First-principles data

* the gas-phase reaction CH3C(O)OH + Si(NH2)4 → NH3 + Si(NH2)3(OC(O)(CH3)), second reactant: a molecular model of an amino group; surface modeled: silicon nitride: PBE0-D3(BJ)//ωB97X-D3(BJ) (remark: not checked against measurements) activation enthalpy at 298 K (from separated reactants, singlet path) -25.4 kJ/mol
* gas-phase reaction Ir(acac)(cod) → Ir(CH3)(cod) + CH3C(O)CHCO, acac: acetylacetonate, cod: 1,5-cyclooctadiene: CCSD(T)//PBE0-D3(BJ) (remark: the same calculation in ωB97M-V missed its lab check on main-group barriers; the saddle lies below the separated products; a bond opens before this saddle, over an unknown barrier) activation enthalpy at 298 K (one step) 171.8 kJ/mol
* the gas-phase protolysis Al(CH3)3 + (CH3)3CNH2 → Al((CH3)3CNH)(CH3)2 + CH4: ωB97M-V//ωB97X-D3(BJ) (remark: this method missed its lab check on activation energies) activation enthalpy at 298 K (from separated reactants, singlet path) 14.0 kJ/mol
* gas-phase reaction Zr(vinyl)(OMe)3 → ZrH(OMe)3 + C2H2: ωB97M-V//PBE0-D3(BJ) (remark: not checked against measurements) activation enthalpy at 298 K (one step) 189.8 kJ/mol, Gibbs energy of activation at 298 K and 1 bar (one step) 191 kJ/mol, Gibbs energy of activation at 500 K and 1 bar (one step) 191 kJ/mol, Gibbs energy of activation at 700 K and 1 bar (one step) 191 kJ/mol
* the gas-phase oxidative addition WCp2 + NH3 → WH(NH2)Cp2: PBE0-D3(BJ)//ωB97X-D3(BJ) (remark: the same calculation in ωB97M-V missed its lab check on activation energies; strong spin-orbit coupling is left out) activation enthalpy at 298 K (from separated reactants, singlet path) 26.9 kJ/mol
* gas-phase reaction SiH3(NHiPr) → SiH3(NH2) + propene: r2SCAN-D4//PBE0-D3(BJ) (remark: not checked against measurements) activation enthalpy at 298 K (one step) 282.9 kJ/mol
* gas-phase protolysis CoCp2 + HCOOH → Co(HCOO)Cp + CpH: ωB97M-V//ωB97X-D3(BJ) (remark: this method missed its lab check on activation energies; part of the path wasn't followed, so the barrier may be higher) activation enthalpy at 298 K (from separated reactants, quartet path) 51.3 kJ/mol
* gas-phase reaction ZrEt(NMe2)3 → ZrH(NMe2)3 + C2H4: r2SCAN-D4//PBE0-D3(BJ) (remark: not checked against measurements) activation enthalpy at 298 K (one step) 128.9 kJ/mol
* the gas-phase reaction MoO2(Me-amd)2 + H2 → MoO2H(Me-amd) + HMe-amd, Me-amd: N,N'-dimethylacetamidinato: PBE0-D3(BJ) (remark: not checked against measurements) activation enthalpy at 298 K (one step, from separated reactants) 100.6 kJ/mol, activation entropy at 298 K and 1 bar (one step, from separated reactants) -133 J/(mol K)
* the gas-phase silylation InCl3 + SiH2Cl2 → In(SiHCl2)Cl2 + HCl: PW6B95-D3(BJ)//ωB97X-D3(BJ) (remark: not checked against measurements) activation enthalpy at 298 K (from separated reactants, singlet path) 146.7 kJ/mol
* gas-phase reaction HF + SiH(OSiH3)3 → H2 + SiF(OSiH3)3, second reactant: a molecular model of a hydride; surface modeled: silica: CCSD(T)//ωB97X-D3(BJ) (remark: not checked against measurements) activation enthalpy at 298 K (from separated reactants, singlet path) 122.3 kJ/mol
* gas-phase silylation Ta((CH3)3CN)(N(CH3)2)3 + Si2H6 → Ta((CH3)3CN)(N(CH3)2)2(SiH3) + SiH3N(CH3)2: r2SCAN-D4//ωB97X-D3(BJ) (remark: not checked against measurements) activation enthalpy at 298 K (from separated reactants, singlet path) 52.8 kJ/mol
* gas-phase reaction CH3CH(CH3)NCCH2 → CH3CHCH2 + CH2CNH: r2SCAN+rVV10//ωB97M-V (remark: the same calculation in ωB97M-V missed its lab check on main-group barriers) activation enthalpy at 298 K (one step) 236.1 kJ/mol
* gas-phase reaction Ru(C2H5)Cp(CO) + Si(OH)(CH3)(OSiH3)2 → RuH(OSi(CH3)(OSiH3)2)(C2H5)Cp(CO), second reactant: a molecular model of a silanol beside a methyl; surface modeled: a low-k organosilicate: PBE0-D3(BJ)//ωB97X-D3(BJ) (remark: not checked against measurements) activation enthalpy at 298 K (from separated reactants, singlet path) 73.7 kJ/mol
* the gas-phase reaction Ti(nBu)Cl3 → TiHCl3 + C4H8, C4H8: 1-butene: ωB97M(2)//PBE0-D3(BJ) (remark: not checked against measurements; the saddle lies below the separated products) activation enthalpy at 298 K (one step) 125.2 kJ/mol
* gas-phase reaction Ru(EtCp)Me(CO)2 + H2 → Ru(EtCp)H(CO)2 + CH4: PBE0-D3(BJ) (remark: not checked against measurements; oxidative addition wasn't searched) activation enthalpy at 298 K (one step, from separated reactants) 185.5 kJ/mol, activation entropy at 298 K and 1 bar (one step, from separated reactants) -99 J/(mol K)
* formation of RuCl₃ and HCl from RuCl₄ and a free H atom via gas-phase abstraction: r2SCAN-D4//ωB97X-D3(BJ) (remark: the same calculation in ωB97M-V missed its lab check on activation energies; the saddle lies below the separated products; a ground state's spin is unsure; a far lower saddle may exist) activation enthalpy at 298 K (from separated reactants, quartet path) -193.6 kJ/mol
* the gas-phase reaction CoCp(CO) + SiF(OH)(OSiH3)2 → CoH(OSiF(OSiH3)2)Cp(CO), second reactant: a molecular model of a silanol beside a fluoride; surface modeled: silica: r2SCAN-D4//ωB97X-D3(BJ) (remark: not checked against measurements) activation enthalpy at 298 K (from separated reactants, triplet path) 80.5 kJ/mol
* abstraction reaction InCl$_{3}$ + SiH$_{3}$ → InCl$_{2}$ + SiH$_{3}$Cl in the gas phase: CCSD(T)//ωB97X-D3(BJ) (remark: the same calculation in ωB97M-V missed its lab check on activation energies; its basis overbinds saddles with such heavy atoms, so the barrier is probably too low) activation enthalpy at 298 K (from separated reactants, doublet path) -21.3 kJ/mol
* gas-phase abstraction Ru(C2H5)Cp(CO)2 + NH2 → Ru(C2H4)Cp(CO)2 + NH3: PW6B95-D3(BJ)//ωB97X-D3(BJ) (remark: the same calculation in ωB97M-V missed its lab check on activation energies) activation enthalpy at 298 K (from separated reactants, doublet path) 12.1 kJ/mol
* gas-phase protolysis Ir(EtCp)(chd) + HI → Ir(chd)I + EtCpH, EtCpH: 1-ethylcyclopentadiene, chd: 1,3-cyclohexadiene: PBE0-D3(BJ)//ωB97X-D3(BJ) (remark: the same calculation in ωB97M-V missed its lab check on activation energies; the saddle lies below the separated products) activation enthalpy at 298 K (from separated reactants, singlet path) 65.1 kJ/mol
* the gas-phase reaction Ti(CH3CH(CH3)O)4 → Ti(CH3CH(CH3)O)3(CH3) + CH3CHO: PBE0-D3(BJ) (remark: the same calculation in ωB97M-V missed its lab check on main-group barriers) activation enthalpy at 298 K (one step) 235.9 kJ/mol, activation entropy at 298 K and 1 bar (one step) -7 J/(mol K)
* the gas-phase reaction Si(CH3)2(N(CH3)2)2 + SiF(OH)(OSiH3)2 → Si(CH3)2(N(CH3)2)(OSiF(OSiH3)2) + HN(CH3)2, second reactant: a molecular model of a silanol beside a fluoride; surface modeled: silica: ωB97M-V//ωB97X-D3(BJ) (remark: not checked against measurements; part of the path wasn't followed, so the barrier may be higher) activation enthalpy at 298 K (from separated reactants, singlet path) 13.1 kJ/mol
* gas-phase reaction AsH2(nPr) → AsH + C3H8: ωB97M-V//PBE0-D3(BJ) (remark: not checked against measurements; the products need a change of spin) activation enthalpy at 298 K (one step) 199.3 kJ/mol, Gibbs energy of activation at 298 K and 1 bar (one step) 198 kJ/mol, Gibbs energy of activation at 500 K and 1 bar (one step) 198 kJ/mol, Gibbs energy of activation at 700 K and 1 bar (one step) 198 kJ/mol
* gas-phase reaction GaF3 + H2S → GaF2(SH) + HF: r2SCAN-D4//PBE0-D3(BJ) (remark: not checked against measurements; the saddle lies below the separated products; the reactants first form a complex; the barrier from the reactants' complex may be much higher) activation enthalpy at 298 K (one step, from separated reactants) -50.3 kJ/mol
* the gas-phase reaction Ag(NEtMe) → Ag(NHMe) + C2H4: r2SCAN-D4//PBE0-D3(BJ) (remark: not checked against measurements; the program warned about an electronic state) activation enthalpy at 298 K (one step) 184.8 kJ/mol
* gas-phase reaction Al(dmap)I2 → Al(CH3N(CH2)CH3)I2 + CH3CHO, dmap: 1-dimethylamino-2-propoxide: optB88-vdW//PBE0-D3(BJ) (remark: the same calculation in ωB97M-V missed its lab check on main-group barriers; the saddle lies below the separated products) activation enthalpy at 298 K (one step) 238.0 kJ/mol
* the gas-phase reaction MoH2Cp2 + HOSiH2OSiH2OH → MoH(OSiH2OSiH2OH)Cp2 + H2, path: proton relay through the neighboring OH; second reactant: a molecular model of a pair of neighbouring silanols; surface modeled: silica: PBE0-D3(BJ)//ωB97X-D3(BJ) (remark: not checked against measurements; the direct proton transfer may be lower) activation enthalpy at 298 K (from separated reactants, singlet path) 150.9 kJ/mol
* ligand-exchange pathway from WCl$_{6}$ + Zn(C$_{2}$H$_{5}$)$_{2}$ to W(C$_{2}$H$_{5}$)Cl$_{5}$ + Zn(C$_{2}$H$_{5}$)Cl in the gas phase: PW6B95-D3(BJ)//ωB97X-D3(BJ) (ωB97X-V for some structures) (remark: not checked against measurements) activation enthalpy at 298 K (from separated reactants, singlet path) 44.8 kJ/mol
* gas-phase reaction GeH3(iPr) → GeH2 + C3H8: ωB97M(2)//PBE0-D3(BJ) (remark: the same calculation in ωB97M-V missed its lab check) activation enthalpy at 298 K (one step) 254.2 kJ/mol
* gas-phase reaction Si(CH3)3(NHSi(CH3)3) + SiF(OSiH3)3 → SiF(CH3)3 + Si(CH3)3(NHSi(OSiH3)3), second reactant: a molecular model of a fluoride; surface modeled: silica: PBE0-D3(BJ)//ωB97X-D3(BJ) (remark: not checked against measurements; part of the path wasn't followed, so the barrier may be higher) activation enthalpy at 298 K (from separated reactants, singlet path) 89.6 kJ/mol
* abstraction reaction NiCl$_{2}$ + H → NiCl + HCl in the gas phase: ωB97M-V//ωB97X-D3(BJ) (remark: this method missed its lab check on activation energies; the saddle lies below the separated products) activation enthalpy at 298 K (from separated reactants, doublet path) -135.6 kJ/mol